rhombohedral Ag1 Cl6 Cu1 (space group R3̄)
functional: r²SCAN
formation energy from the elements: -0.32 eV per atom

Ti4Ru6Bi2SbAs (space group Cm), -2% biaxial strain in the (001) plane
functional: GGA-PBEsol
V/N: 16.3 Å³ per atom

rock-salt AlP (space group Fm-3m)
functional: rev-vdW-DF2
V/N: 16.4 Å³ per atom

Hf3Pt2NiAl3 (space group P-62m), +2.4% uniaxial strain along [0001]
functional: GGA-PBEsol
V/N: 16.6 Å³ per atom

tetragonal Al3 Co1 Rh2 (space group P4/mmm)
functional: r²SCAN
elastic modulus C13: 131.5 GPa
elastic modulus C33: 350.9 GPa
elastic modulus C44: 132.0 GPa
largest local spin magnetic moment μ_spin: 0.665 Bohr magnetons
Hill-averaged Poisson ratio: 0.252
longitudinal sound velocity vl (polycrystalline): 6.957 km/s

tetragonal Ba1 P1 Ru2 Sb1 (space group I4mm), in the unit cell of BaRu₂AsP
functional: GGA-PBEsol
elastic modulus C33: 93.83 GPa
elastic modulus C44: 57.64 GPa
Hill-averaged Poisson ratio: 0.300
longitudinal sound velocity vl (polycrystalline): 4.613 km/s
S-wave velocity of the polycrystalline material: 2.468 km/s
Debye temperature derived from elastic moduli: 302.6 K

Ca2Al2Te5 (space group P-3m1)
functional: PBEsol+D3(BJ)
calculated lowest direct bandgap: 0.479 eV

orthorhombic Ag1 C4 N3 (space group Ima2), +1.6% biaxial strain parallel to (010)
functional: r²SCAN+D3(BJ)
remark: doubtful
hole effective mass mh* harmonically averaged over directions: 2.819 mₑ

monoclinic Pb4 S1 Se2 Te1 (space group C2/m), -1.5% biaxial strain parallel to (001)
functional: GGA-PBEsol
strain-induced change in total energy: 4.104 meV per atom
average in-plane stress (tensile positive): -1.512 GPa

BiAsO4 (space group I41/a)
functional: r²SCANh
calculated E_gap: 4.27 eV

rhombohedral Cd3 Pb1 S3 Se1 (space group R3m)
functional: GGA-PBEsol
me*: 0.25 mₑ

monoclinic Li2 Mo1 Na2 O4 (space group C2/m)
functional: HSE
net magnetization: 0.22 Bohr magnetons per atom